Task: estimate the r2SCAN+U+rVV10 shifted to the HSE06 gap result for Cl6GaNa2Ti [P1, #1].
Answer: calculated onset above band gap 0.22 eV, onset of direct absorption at 10 per μm 3.89 eV, direct absorption at 589 nm 0.00 per μm and efficiency of an ideal solar cell 0.5 μm thick by direct absorption 7.8 %

Q: What does r2SCAN shifted to the HSE06 gap give for As4Ca3Cu2Mn2 [P-3m1, #164]?
A: The calculated onset above band gap is 1.05 eV, the onset of direct absorption at 10 per μm is 2.20 eV, the direct absorption at 589 nm is 8.0 per μm and the efficiency of an ideal solar cell 0.5 μm thick by direct absorption is 5.6 %.